First-principles data

Crystal & Symmetry & Functional & Result \\
\hline
PaBiS4 & No. 12 & r²SCAN+rVV10 & single-layer ionisation potential 6.83 eV; monolayer electron affinity χ 5.01 eV; layer thickness z_max − z_min from atomic coordinates 2.88 Å; layer strain upon isolation from the bulk 0.0 %; bulk interlayer spacing 5.80 Å; closest interlayer contact distance 3.66 Å \\
Si2Te2I & No. 2 & r²SCAN+rVV10 & single-layer ionisation potential 5.08 eV; monolayer electron affinity χ 3.43 eV; layer thickness z_max − z_min from atomic coordinates 5.32 Å; bulk interlayer spacing 7.69 Å; closest interlayer contact distance 3.93 Å \\
SnS2 (tin(IV) sulfide) & No. 166 & r²SCAN+rVV10 & single-layer ionisation potential 7.11 eV; monolayer electron affinity χ 5.16 eV; layer thickness z_max − z_min from atomic coordinates 2.93 Å; layer strain upon isolation from the bulk -0.2 %; bulk interlayer spacing 6.02 Å; closest interlayer contact distance 3.75 Å \\
Zr2Te4O11Cl2 & No. 2 & r²SCAN+rVV10 & single-layer ionisation potential 7.20 eV; monolayer electron affinity χ 3.14 eV; layer thickness z_max − z_min from atomic coordinates 7.85 Å; bulk interlayer spacing 7.96 Å; closest interlayer contact distance 3.24 Å \\
PtSe2 & R-3m & r²SCAN+rVV10 & single-layer ionisation potential 5.96 eV; monolayer electron affinity χ 4.39 eV; layer thickness z_max − z_min from atomic coordinates 2.65 Å; layer strain upon isolation from the bulk -0.6 %; bulk interlayer spacing 5.54 Å; closest interlayer contact distance 3.47 Å \\
Sr2TeAt2 & No. 164 & r²SCAN+rVV10 & single-layer ionisation potential 6.33 eV; monolayer electron affinity χ 3.24 eV; layer thickness z_max − z_min from atomic coordinates 7.72 Å; layer strain upon isolation from the bulk 0.0 %; bulk interlayer spacing 11.14 Å; closest interlayer contact distance 4.38 Å \\
ordered MgI1.5Cl0.5 & No. 12 & r²SCAN+rVV10 & single-layer ionisation potential 6.64 eV; monolayer electron affinity χ 2.21 eV; layer thickness z_max − z_min from atomic coordinates 4.01 Å; bulk interlayer spacing 7.03 Å; closest interlayer contact distance 4.14 Å \\